* H2 adsorbed on Ru(0001) precovered with 1.9 PhEt per nm², 1.59 nm² cell, PhEt: ethylbenzene: RPBE//rev-vdW-DF2 (remark: the same calculation in rev-vdW-DF2 missed its lab check on clean surfaces; an adsorbed state may be short-lived; it may split as it lands; the clean surface's cell may differ in width) adsorption energy relative to that on the clean surface (positive = destabilized) 0.22 eV
* amorphous InGaZnO_x (In/Ga/Zn molar ratio 1/3/6), Ga atom (bonded to 5 O; 3.49 Å from the defect) at interstitial H (charge -1; as H on metal; nearest metals Ga at 1.6 Å, Zn at 1.9 Å, Ga at 2.5 Å, Zn at 3.2 Å and Zn at 3.5 Å): LAK on r2SCAN geometries (remark: such values missed their lab check; a learned potential made the glass; usually not the lowest form at this charge; the sign means little, as η is near 1) ⁷¹Ga C_Q -12.6 MHz
* monoclinic Ga2O3, Mg(Ga), 4i Wyckoff site, 6 O neighbours, mean distance 2.00 Å, chemical potentials set to the elemental phases: rev-vdW-DF2 with HSE06 band edges (remark: not checked against measurements) defect formation energy E^f for a mid-gap Fermi level -0.63 eV, equilibrium charge state for a mid-gap Fermi level -1 e
* S-doped Σ3 (112)[1-10] symmetric tilt grain boundary of fcc Ir, replacing Ir, 1.38 solute atoms per nm²: PBEsol + Landauer transport (remark: the same calculation in r2SCAN missed its lab check on pure metals' clean boundaries; may not be converged) added area-specific resistance vs. the undoped boundary 0.041 fΩ m², specific resistance 0.604 fΩ m², mean probability of electron backscattering at the interface 54.8 %, area-normalized Landauer conductance 0.9084 ×10¹⁵ S/m²
* H/Si(110) (H-capped everywhere but the reacting site), band of the Si-Cl stretch of Cl bonded to Si (mixed with the motion of the slab's own bonds; one mode per cell) at the reacting site after the step SiH3Cl(g) → SiH3* + Cl* (at two bonded surface atoms (bare Si and bare Si)), cell covering 1.3 square nanometres: r2SCAN+rVV10 (remark: the product may have lower forms) harmonic normal-mode frequency 502 cm-1
* NH3-promoted aqueous hydrolysis of Si(OH)3-F at the Si-F bond, 3 added explicit waters, c(etchant) = 1 mol/L, along the associative path: DLPNO-CCSD(T)/CBS//B3LYP-D4 plus ωB97M-V/SMD solvation (remark: this method missed its lab check) largest free energy barrier at 25 °C measured from the reactants or any preceding minimum 43.3 kJ/mol, log10 k (Eyring, per bond, k in s⁻¹, 25 °C, 1 M etchant) 5.2
* 3R-MoS2 (space group R3m), Ru on Mo's site, in the growth that favours it most, with chemical potentials relative to the elements of -2.21 eV for Ru and -2.97 eV for Mo: r2SCAN+rVV10 with HSE06 band edges (remark: not checked against measurements) E_form at the VBM (q = +2) 1.72 eV, E_form at the VBM (q = +1) 1.73 eV, E_form at the VBM (q = 0) 2.26 eV, E_form at the VBM (q = -3) 7.18 eV, defect formation energy E^f for a mid-gap Fermi level 2.26 eV
* amorphous InGaZnO4 of low density (4.75 g/cm³), In atom (neighbours O at 2.09, 2.18, 2.19, 2.34, 2.34 and 2.40 Å; nearest metal Ga at 2.99 Å; 5.04 Å from the defect) at an O vacancy (charge +1; the missing O was bonded to 2 In and 1 Zn; nearest metals In at 2.1 Å, Zn at 2.5 Å, In at 2.5 Å, Ga at 3.1 Å and Ga at 3.6 Å): LAK on r2SCAN geometries (remark: not checked against measurements; a learned potential made the glass; the isotropic part lacks core polarization; this form is never the stable one in HSE06) ¹¹⁵In hyperfine tensor average (Axx + Ayy + Azz)/3 224 MHz, principal value of A(¹¹⁵In) with the smallest magnitude 217 MHz, middle eigenvalue of the In-115 hyperfine matrix (ordered by magnitude) 217 MHz, ¹¹⁵In hyperfine interaction along the principal axis of strongest coupling 239 MHz